First-principles data

IrMgAs (Pnma) was studied in r2SCAN+rVV10, where its cell volume per atom equals 16 Å3/atom.
MoMgBa₂N₄ (Pca2₁) was studied in a learned potential, on a structure that the potential relaxed and DFT didn't, where its mean atomic volume of the structure optimised with a machine-learned potential and not with DFT equals 17.18 Å3/atom, its MLIP formation energy (MLIP-relaxed structure, no DFT relaxation) equals -0.859 eV per atom and its MLP-predicted formation energy with respect to competing phases for a structure relaxed by the MLP only, without DFT equals 56 meV atom⁻¹.
AuTe2Cl (Cmcm) (temperature: 300) was studied in a constant relaxation time in r2SCAN with spin-orbit coupling, where its intrinsic (undoped) thermoelectric power at room temperature equals -3 μV K⁻¹.
sulvanite-type Cu3TaSe4 (P-43m) was studied in r²SCAN, where its magnetization M equals 0.0 μB/atom.
CoScBN (P4/nmm) was studied in r²SCAN, where its calculated density equals 5.39 g/cm^3, its energy above the convex hull of competing phases equals 75 meV atom⁻¹, its crystal binding energy relative to isolated atoms equals 6.09 eV per atom and its electronic density of states at the Fermi level N(EF) equals 0.25 per eV per atom.
antiperovskite Ca₃PN (Pnma) was studied in HSE06, where its magnetization M equals 0.0 μB/atom.
Within r²SCAN, Ga₂Mg₂BaN₄ (P4/m) is found to have a cell volume per atom of 13 Å3/atom.
ZrRb₂S₂Cl₂ (I4/mmm) was studied in r²SCAN, where its magnetization M equals 0.0 μB/atom.